DFT results

1. gaseous PtBr3, name: platinum tribromide: ωB97M-V//ωB97X-D3(BJ) Pt 5d share of the extra electron's orbital in the relaxed anion 57 %, Br 4p share of the extra electron's orbital in the relaxed anion 43 %, root-mean-square radius of the extra electron's orbital in the relaxed anion 2.0 Å